1. CsKHCl in P4mm, neutral Cs vacancy, 32-atom cell, from the pure elements: r2SCAN energy of formation 3.24 eV
2. CaZnO2 in P3m1, neutral Zn-on-Ca antisite (site 1 of 3), 36-atom cell, from the pure elements: r2SCAN (remark: doubtful: it includes the strain energy of another functional's geometry) energy of formation 2.45 eV
3. LiHS in Pcca, neutral S vacancy (site 2 of 2), 48-atom cell, from the pure elements: PBE energy of formation 2.31 eV
4. gallium aluminum nitride GaAl5N6 in Cm, #8, neutral hydrogen interstitial, 36-atom cell, from the pure elements: LDA (remark: doubtful: it includes the strain energy of another functional's geometry) energy of formation 2.87 eV